hybrid DFT (HSE06) predicts that Ca on the Zr site (Ca_Zr) in zircon-type ZrSiO4 (remark: the host's gap may be too narrow) has a (0/2-) charge transition level above the VBM of 0.97 eV and a (0/2-) charge transition level below the CBM of 5.49 eV.
DFT (r2SCAN) gives interstitial Mo (Mo_i) in GaAs (gallium arsenide) (N↑ − N↓ equivalent to 2 μB at q = +2 and 1 μB at q = +1) (remark: from an extrapolated curve; such barriers missed their lab check, and real ones can be far lower) a height of the crossing point above the initial-state minimum in the configuration coordinate diagram, electron capture at q = +2 of 0.63 eV and a classical h⁺ capture barrier (CCD curve crossing, q_initial = +1) of 0.00 eV.
r2SCAN-D4//ωB97X-D3(BJ) predicts that the reactant complex of the gas-phase addition WO2Cl2 + HCOOH → WO(HCOO)(OH)Cl2 (singlet) (remark: not checked against measurements) has an enthalpy minus the summed enthalpies of the isolated reactants, all at 298 K of -64.7 kJ/mol.
DFT-PBEsol predicts that Ta on In's site in wurtzite InN [P63mc] (charge +2) (remark: from a small supercell, whose images affect the defect strongly; the host's gap nearly or wholly closes in this functional) has an on-site force constant of Ta along the softest direction of 32.6 eV/Å², an intermediate principal on-site spring constant k_mid of tantalum of 34.2 eV/Å² and a largest eigenvalue of the on-site force-constant matrix of Ta of 34.2 eV/Å².
r2SCAN ΔSCF on r2SCAN+rVV10 geometries gives an In atom (in C2H6InO; bonded to O and C, and to 2 O of the surface) of the adsorbed product of the step O-InMe2* + H2O2 → O-InMe(OMe)* + H2O (earlier: InMe3 binds at O-H and loses Me as CH4) on hydroxylated bixbyite In2O3(111), with 3.4 bridging OH per nm² (coverage 0.56 per nm²) (remark: its lab check passed, but had no case like this; its calibration, in a metal, may not carry over; the product may have lower forms) an In 3d5/2 binding energy (referenced to the vacuum level of the adsorbate-free surface, calibrated to one measured line) of 449.22 eV.
hybrid DFT (HSE06) gives the La–Y complex (La_Zr–Y_Zr) in monoclinic ZrO2 (charge -1, spin 1/2, about C1 symmetry, nucleus: Zr with 7 O at 2.02 to 2.37 Å, 2.08 Å from the atom with the most spin) (remark: this charge is never the stable one; the isotropic part is numerically unsure by about 3 MHz; the isotropic part lacks core polarization) a smallest-magnitude principal value of the ⁹¹Zr hyperfine tensor of 13.8 MHz, a zirconium-91 principal hyperfine coupling (intermediate in magnitude) of 16.0 MHz and a ⁹¹Zr hyperfine interaction tensor eigenvalue of greatest magnitude of 17.7 MHz.
DD-PBE0 on HSE06 geometries gives Au on the Ti site (Au_Ti) in antiferrodistortive SrTiO3 (charge 0, spin 1/2, about C1 symmetry, nucleus: Ti with 6 O at 1.83 to 2.02 Å, 3.95 Å from the atom with the most spin) (remark: hardly checked against measurements for such a metal; this charge is never the stable one; some of the distortion may be the host's own) an isotropic part of the ⁴⁷Ti hyperfine tensor of -12.4 MHz and a dipolar hyperfine constant T for ⁴⁷Ti (A∥ = a_iso + 2T) of -2.30 MHz.
harmonic transition-state theory on rev-vdW-DF2 gives the reaction HfBr* → Hf* + Br* on Hf/N-terminated HfN(100) (remark: this method missed its lab check on barriers) a log10 of the forward rate constant in s⁻¹ at 200 °C of 5.8, a log10 of the forward rate constant in s⁻¹ at 300 °C of 6.9, a log10 of the forward rate constant in s⁻¹ at 400 °C of 7.7 and a log10 of the reverse rate constant in s⁻¹ at 300 °C, per site at unit coverages of 11.5.
DFT-PBEsol predicts that randomly distributed substitutional Cu on W sites in W [Im-3m, cubic] (defect-to-lattice-site ratio 3.0:100) has a r.m.s. atomic displacement √⟨u²⟩ relative to the lattice sites of 0.02 Å and an ε₁,max over all cells, relative to the perfect crystal at equal volume, ±2 points of 0.1 %.
r2SCAN+rVV10 predicts that wurtzite GaN co-doped with Li (16.7% of cation sites) and Ta (16.7% of cation sites) (single-domain, fully relaxed Ga32Li8Ta8N48 supercell, one special quasi-random structure) (remark: not checked against measurements) has a 31 component of the piezoelectric stress tensor e of -0.39 C/m², a 15 component of the piezoelectric stress tensor e of -0.23 C/m² and a piezoelectric modulus e31,f of a laterally clamped film of -0.90 C/m².
r2SCAN on HSE06 geometries gives Ti on Hf's site next to Zr on Hf's site in monoclinic HfO2 [P21/c] (charge -2, spin 1, about C1 symmetry, nucleus: O with 1 Zr at 1.96 Å, 1 Hf at 2.05 Å and 1 Ti at 2.14 Å, 2.14 Å from the atom with the most spin) a ¹⁷O quadrupole coupling constant of -0.53 MHz and a Voronoi spin population of the atom of 0.038 electrons.
r2SCAN+rVV10 gives the etch step (*N)2(*NH)Si(OH) + HF(g) + NH3(g) → (*N)(*NH)SiF(OH) + *NH + NH3(g) (HF breaking the Si-N back bond (to *N), with NH3 as the proton's relay) on β-phase Si3N4 (0001) surface functionalized with OH at 6.0 groups/nm² and NH at 6.0 groups/nm² (1.50 nm² surface cell) (remark: the saddle covers only a later part of the step; the surface is metastable, as it has a lower form) a zero-point vibrational energy (ZPVE) contribution to the transition state energy relative to isolated reactants of 0.11 eV.
ωB97M-V//ωB97X-D3(BJ) gives the gas-phase protolysis MoCl2I2 + HI → MoClI3 + HCl (remark: this method missed its lab check on activation energies; part of the path wasn't followed, so the barrier may be higher) an activation enthalpy at 298 K relative to the separated reactants on the triplet surface of 44.1 kJ/mol.
DFT (r2SCAN) gives a single H substituting for one O in amorphous In–Hf oxide of composition In:Hf = 5:1 (two H–In bonds (1.92 Å, 1.93 Å), first O neighbour of H at 2.62 Å, defect in the +1 charge state) (remark: a learned potential made the glass; this method's wavenumbers just missed their lab check) a frequency of the highest harmonic H mode of 1258 cm-1 and a H Bader charge of -0.44 e.
DD-r2SCAN predicts that Au on the Si site (Au_Si) in 3C-SiC [F-43m, cubic] (ground-state configuration in each charge state) (remark: the spin is unsure; not checked against measurements) has a V_rel (q = +1, E_F = VBM) of 8.1 Å³, a trace of the relaxation volume tensor for q = +1, E_F at the CBM of 7.8 Å³, a slope of defect formation energy vs. (001) biaxial tensile strain, charge state +1, Fermi level at VBM of -159 meV/%, a strain derivative of the defect formation energy for uniaxial stress along [110] (tensile strain positive), charge state +1, E_F at the VBM, minimum over defect orientations of -108 meV/% and a formation energy change per unit tensile strain under [110] uniaxial stress, highest value over orientations, q = +1, E_F at the valence band maximum of -61 meV/%.
HISS gives O_i point defect near the interface of a-Al2O3 on a-InGaZnO4 (4.1 Å into the amorphous InGaZnO4 from interface 2, bonded to 1 Ga + 1 O + 1 Zn at charge 0, bonded to 1 Al + 2 In + 1 Zn at charge -2) (remark: one site in one model; includes a wider rearrangement of the stack; not converged with the cell's size; its depth differs with its charge; the same calculation in HSE06 missed its lab check) a 0/-2 CTL referenced to the VBM of amorphous InGaZnO4 of 1.88 eV.
HSE06 on r2SCAN geometries predicts that a Zn atom (with a share of the trapped electrons; neighbours O at 1.99, 2.15 and 2.15 Å; nearest metal Zn at 2.42 Å; 1.63 Å from the defect) at an O vacancy (charge 0; the missing O was bonded to 1 Ga and 2 Zn; nearest metals Zn at 1.6 Å, Zn at 1.6 Å, Ga at 2.4 Å, Zn at 2.7 Å and Zn at 2.8 Å) in amorphous Ga-Zn-O with Ga:Zn = 1:5 (remark: such values missed their lab check; a learned potential made the glass) has a ⁶⁷Zn quadrupole coupling constant (C_Q) of -18.3 MHz and an asymmetry η_Q of the quadrupole coupling tensor of 0.62.
r2SCAN+rVV10 gives a neutral Sb atom on As's site in GaAs (111)A (clean, 2x2 reconstruction) (1.66 nm² surface cell) a Bader charge of the Sb atom (in the second atomic layer (a fourfold site)) of -0.48 e, a Bader charge of the Sb atom (in the second atomic layer (a threefold site)) of -0.18 e, a Bader charge of Sb in layer 4 of -0.44 e and a Bader partial charge on antimony in the 6th atomic layer of -0.41 e.
rev-vdW-DF2 gives the reaction Mo((CH3)3CN)2(N(CH3)2)2(g) + 8 O3(g) → Mo(s) + 12 CO2(g) + 15 H2(g) + 2 N2(g) (remark: this method missed its lab check, putting depositions too far uphill) an electronic energy of reaction of -52.06 eV, a Gibbs free energy change at 200 °C for gaseous reactants and products each at 1 bar of -66.69 eV, a Gibbs free energy change at 300 °C for gaseous reactants and products each at 1 bar of -69.18 eV and a Gibbs free energy change at 400 °C for gaseous reactants and products each at 1 bar of -71.70 eV.
optB88-vdW on rev-vdW-DF2 geometries gives an ordered monolayer of the carboxylic acid C5H10O2 (R-COOH → RCOO* + ½ H2, R = butyl) on adsorbate-free Ti(0001) surface (packing density 3.85 molecules/nm², 2 per supercell) (remark: this kind of calculation missed its lab check; r2SCAN+rVV10's magnetism here may be an artefact; such changes were mostly too negative; noisy by about 0.05 eV; a carboxylate has bent over, and binds through its carbon too; without spin, though the layer may be magnetic) a work-function modification Δϕ due to the coating of -1.46 eV.
PBEsol ΔSCF on r2SCAN geometries gives the Sn–vacancy complex (Sn_In–V_P) in InP (indium phosphide) (charge 0, atom: In with 3 P at 2.59 to 2.71 Å and 1 In at 3.05 Å, 2.1 Å from the defect) (remark: such values missed their lab check, which had only other elements; one k-point can split like atoms by about 0.3 eV) an In 3d binding energy shift with respect to the pristine bulk of -0.20 eV.
DFT (r2SCAN) predicts that Co_Al at the Σ5 (210)[001] STGB of CsCl-type NiAl (one solute per 0.73 nm² of boundary area) (remark: not checked against measurements; the host has moments that may be an artifact) has a ΔW_sep per solute atom (Rice-Wang), solute at the most stable site of either fracture surface, negative for embrittlement of 0.23 eV, a change in the Griffith work of interfacial separation due to the solute (most stable site on either fracture surface) of 0.05 J/m^2 and a free-surface segregation energy ΔE_seg^FS in NiAl, relative to the solute on a substitutional bulk site, for the most stable site on either fracture surface (negative = segregation favored) of -0.07 eV.
RPBE on rescaled r2SCAN geometries gives a self-supporting film (orientation (110), thickness 1.14 nm) of Cu [Fm-3m, cubic] (9 atomic layers thick, top surface covered by an ordered fluorine overlayer at 5.5 atoms nm⁻²) (remark: this method missed its lab check on elements' work functions) a mean work function φ (upper and lower surfaces) of 5.22 eV.
HSE06 on r2SCAN geometries predicts that AlP (F-43m) with Be on 6.25% of the Al sites (1.5×10²¹ cm⁻³) (periodic array of neutral dopants, at the undoped r2SCAN lattice, no spin-orbit coupling) (remark: this method missed its lab check) has a calculated energy gap change due to doping, between the band edges of host character of -0.041 eV.
rev-vdW-DF2//r2SCAN+rVV10 gives the reaction O-H* + O-Zr(C5H5)(NMe2)2* → (O)2Zr(C5H5)(NMe2)* + HNMe2 (later ligand exchange; following O-H* + ZrCp(NMe2)3 → O-Zr(C5H5)(NMe2)2* + HNMe2; the grafted Zr is bonded to one O and one OH of the surface) on hydroxylated hexagonal La2O3(0001), with 10.0 OH per nm² (1.20 nm² cell) (remark: r2SCAN+rVV10 missed its lab check on barriers; may be largely strain; other bonds change too; the path ends above the lowest product, and the step's own rise may be far lower) an overall kinetic barrier for reaction and desorption (largest cumulative climb between any state and a later one) of 0.56 eV.
DD-PBE0 on HSE06 geometries predicts that the F–vacancy complex (F_O–V_O) in Hf1 O4 Si1 [I41/amd, tetragonal] (charge 0, spin 1/2, about Cs symmetry, nucleus: Si with 2 O at 1.69 Å, with the most spin) (remark: this charge is never the stable one; the isotropic part lacks core polarization) has an isotropic part of the ²⁹Si hyperfine tensor of -17.9 MHz and an anisotropic ²⁹Si hyperfine constant b (A∥ = a + 2b) of -58.8 MHz.
rev-vdW-DF2 predicts that an adlayer of CHC on Al/Cu-terminated θ-CuAl2(101) (surface cell area 1.41 nm²) (remark: not checked against measurements) has a ΔE_f per adsorbate at 0.7 nm^-2 vs. CH4(g) and H2(g), mean of 3.43 eV, a ΔE_f per adsorbate at 2.8 nm^-2 vs. CH4(g) and H2(g), mean of 3.25 eV and a ΔE_f per adsorbate at 4.3 nm^-2 vs. CH4(g) and H2(g), mean of 3.23 eV.
r2SCAN+rVV10//rev-vdW-DF2 gives the reaction Ru(CO)5* → Ru(CO)4* + CO* on Al-terminated RuAl(100) precovered with 16.1 H per nm² (1.61 nm² cell) (remark: the same calculation in rev-vdW-DF2 missed its lab check on clean surfaces' barriers) an intrinsic activation energy of the surface step, from the adsorbed reactant of 1.20 eV and a difference in gas-referenced transition-state energy between the covered and clean surfaces (covered − clean) of -0.16 eV.
r2SCAN+rVV10 gives polar orthorhombic ZrO2 (space group 29) with cation-site Ba at 6.25% and compensating O vacancies on 3.12% of the O sublattice (Zr30Ba2O62 SQS supercell, one configuration, matched to the polar phase's (111) plane at 0% biaxial strain, own lowest-energy orientation) (remark: not checked against measurements) a relative energy with respect to the ferroelectric Pca2_1 film of 0.0 meV per formula unit.
hybrid DFT (HSE06) predicts that the Ca–H complex (Ca_Al–H_i) in α-Al2O3 [R-3c, rhombohedral] (charge -1, spin 1/2, about C1 symmetry, nucleus: H with 2 Al at 1.91 to 1.99 Å and 6 O at 1.98 to 2.15 Å, part of the defect and with the most spin) (remark: this charge is never the stable one) has a ¹H HFC A_xx (principal value of smallest magnitude) of 1395 MHz, a ¹H hyperfine parameter A_2 (principal values ordered by magnitude) of 1399 MHz and a ¹H A-tensor principal component of greatest magnitude of 1419 MHz.
r2SCAN ΔSCF predicts that an O atom (bonded to 3 Ti at 2.06 to 2.54 Å and 2 Hf at 2.17 to 2.27 Å; 2.6 Å from the defect's centre; 1.5 Å outside the electrode's outer plane that the polarization points away from) at interstitial H (1.8 Å into the orthorhombic Hf0.5Zr0.5O2 from the electrode's outer plane that the polarization points away from) in a stack of orthorhombic Hf0.5Zr0.5O2 sandwiched between two TiN(111) electrodes (remark: atoms' shifts narrowly missed their lab check; one small model of the interface; the stack's own moments are left out; the shift's zero is unsure by a few tenths of an eV) has an oxygen 1s binding-energy shift relative to the mean line of defect-free orthorhombic Hf0.5Zr0.5O2 atoms 3 to 5.5 Å from the metal of -0.38 eV.
DFT (r2SCAN) gives a Ge•(Si₂Ge) dangling bond near the relaxed Si0.5Ge0.5(001)/SiO2 boundary (0.9 Å into the Si0.5Ge0.5 from interface 1, total charge 0, reaction: Ge-H + H′2 → Ge-H′ + HH′) (remark: one path at one site in one model; HSE06 and r2SCAN have different tops; only H's modes are counted; the same calculation in HSE06 missed its lab check) a ZPE correction to E_a,fwd with ordinary hydrogen (protium) of -0.013 eV, a ZPE correction to E_a,fwd with D in place of H of -0.009 eV, a ZPE correction to the reverse activation energy (H) of -0.013 eV, a ΔE_ZPE,rev (D) of -0.009 eV, a ZPE correction to ΔE_rxn with ordinary hydrogen (protium) of 0.000 eV and a difference in zero-point energy between products and reactants, with deuterium of 0.000 eV.